Simulation summary

- BiSbSeTe2 in C2/m, no. 12: r2SCAN+D3(BJ) heat of formation -0.27 eV per atom
- Sr3SeO6 in R-3: PET-OMat-S+D3(BJ) (machine-learned potential) wavenumber of the lowest-lying optical phonon at the Brillouin zone centre (negative if imaginary) 90.61 cm^-1
- Rh2GaGe in Fm-3m, on the lattice of Co2GaGe: PBEsol density of states N(E) averaged over approximately EF ± 0.2 eV 0.808 states/eV per atom, average Fermi velocity 2.966 10⁵ m/s
- YGaCO in R-3m, no. 166: r²SCAN wavenumber of the lowest-lying optical phonon at the Brillouin zone centre (negative if imaginary) 91.97 cm^-1
- HfSSe in P3m1, no. 156, (0001)-plane biaxial strain: +2%: r2SCAN+D3(BJ) perpendicular strain ε⊥ along the (0001) normal -0.916 %
- SrPbHf2S4O2 in Imm2, no. 44: PBEsol volume 20.2 Å³ per atom
- ZrTiAu in I4mm, no. 107: LDA volume 18.0 Å³ per atom
- ZnSnF6 in R-3, +1.5% biaxial strain in the (0001) plane: r²SCAN (remark: without LO-TO splitting) highest Γ-point phonon frequency 619 cm^-1